[r2SCAN+rVV10] Ge(100)-(2×1) slab, one OH plus one H per dimer, every OH on the same row side, after Cl substitution of 2.3 OH per square nanometre, cell area 1.28 nm² (remark: from a provisional projection): mean ICOHP of the intact back bonds to Ge before the modification (surface Ge bonded to 1 Cl of the added atoms) = -5.09 eV, mean ICOHP of the intact back bonds to Ge after the modification (surface Ge bonded to 1 Cl of the added atoms) = -5.02 eV